First-principles data

Calculations on I interstitial migration in Ti$_{2}$N [No. 136] with r2SCAN+rVV10 on rescaled r2SCAN geometries (remark: not checked against measurements; the lowest interstitial has a host atom off its site, which may take a high barrier to reach; in the undisturbed crystal it would dissolve less, bind to vacancies more strongly and perhaps move faster; the small cell strains the interstitial, raising its energy; the small cell strains the saddle, raising its energy; reaching this path from the most stable site may cost more) yield a diffusion barrier along [001] without ZPE correction of 0.53 eV and a ZPE-corrected migration barrier in the [001] direction (ZPE from r2SCAN) of 0.53 eV.